[r2SCAN on HSE06 geometries] monoclinic zirconium(IV) oxide, complex of an yttrium atom occupying a zirconium lattice site and a chlorine atom occupying an oxygen lattice site (Y_Zr–Cl_O), charge -1, spin 1/2, on the O site with 3 Zr at a mean 2.09 Å, about C1 symmetry, nucleus: Zr with 7 O at 2.06 to 2.29 Å, 3.11 Å from the atom with the most spin (remark: hardly checked against measurements for such a metal; much of the isotropic part may be the PAW potential's error; the isotropic part is numerically unsure by about 3 MHz; the orbital term is left out, and may be large; the isotropic part lacks core polarization; in a test radical the isotropic part was over 25% off the all-electron value): ⁹¹Zr Fermi contact term A_iso = 28.8 MHz
[r2SCAN on HSE06 geometries] zirconium(IV) silicate (space group I41/amd), complex of a phosphorus atom occupying a silicon lattice site and a nitrogen atom occupying an oxygen lattice site (P_Si–N_O), charge +1, spin 1/2, about Cs symmetry, nucleus: Zr with 7 O at 2.12 to 2.42 Å and 1 N at 2.33 Å, 2.33 Å from the atom with the most spin (remark: the isotropic part is numerically unsure by about 3 MHz; the isotropic part lacks core polarization; in a test radical the isotropic part was over 25% off the all-electron value): ⁹¹Zr Fermi contact term A_iso = 8.17 MHz
[DD-PBE0 on HSE06 geometries] hafnium zirconate (space group Pc), antimony atom occupying a hafnium lattice site (Sb_Hf), polar orthorhombic phase, Hf and Zr in alternate (001) planes, charge 0, spin 1/2, about C1 symmetry, nucleus: Zr with 7 O at 2.05 to 2.31 Å, 3.6 Å from the atom with the most spin (remark: this charge is never the stable one; the isotropic part is numerically unsure by about 3 MHz; the isotropic part lacks core polarization): ⁹¹Zr Fermi contact term A_iso = 3.59 MHz
[PBEsol on HSE06 geometries] A-lanthanum sesquioxide, complex of a zirconium atom occupying a lanthanum lattice site and a hafnium atom occupying a lanthanum lattice site (Zr_La–Hf_La), charge +1, spin 1/2, about Cs symmetry, nucleus: Zr with 5 O at 2.05 to 2.16 Å, part of the defect and with the most spin (remark: this charge is never the stable one; the isotropic part is numerically unsure by about 3 MHz; the isotropic part lacks core polarization): ⁹¹Zr Fermi contact term A_iso = -4.50 MHz
[r2SCAN on HSE06 geometries] 2H-aluminium nitride, complex of a zirconium atom occupying an aluminum lattice site and a scandium atom occupying an aluminum lattice site (Zr_Al–Sc_Al), charge -1, spin 1, about Cs symmetry, nucleus: Zr with 5 N at 2.09 to 2.71 Å, part of the defect and with the most spin (remark: hardly checked against measurements for such a metal; much of the isotropic part may be the PAW potential's error; the isotropic part is numerically unsure by about 3 MHz; the orbital term is left out, and may be large; the isotropic part lacks core polarization; in a test radical the isotropic part was over 25% off the all-electron value): ⁹¹Zr Fermi contact term A_iso = 4.92 MHz
[r2SCAN on HSE06 geometries] C-type yttrium sesquioxide, complex of a zirconium atom occupying an yttrium lattice site and a calcium atom occupying an yttrium lattice site (Zr_Y–Ca_Y), charge -1, spin 1/2, on the Y site with 6 O at a mean 2.28 Å and the Y site with 6 O at a mean 2.28 Å, about C1 symmetry, nucleus: Zr with 6 O at 2.14 to 2.29 Å, part of the defect and with the most spin (remark: hardly checked against measurements for such a metal; the isotropic part is numerically unsure by about 3 MHz; the isotropic part lacks core polarization; in a test radical the isotropic part was over 25% off the all-electron value): ⁹¹Zr Fermi contact term A_iso = -18.6 MHz
[HSE06] α-quartz SiO2 (space group P3221), Hf on Si's site next to Zr on Si's site, charge +1, spin 1/2, about C1 symmetry, nucleus: Zr with 6 O at 1.90 to 2.82 Å, part of the defect, 2.19 Å from the atom with the most spin (remark: the isotropic part is numerically unsure by about 3 MHz; the isotropic part lacks core polarization): ⁹¹Zr Fermi contact term A_iso = 18.3 MHz
[HSE06] alpha-Al2O3 (space group R-3c), N on O's site next to Zr on Al's site, charge +1, spin 1/2, about C1 symmetry, nucleus: Zr with 5 O at 1.97 to 2.17 Å and 1 N at 2.18 Å, part of the defect, 2.18 Å from the atom with the most spin (remark: the isotropic part is numerically unsure by about 3 MHz; the isotropic part lacks core polarization): ⁹¹Zr Fermi contact term A_iso = -42.1 MHz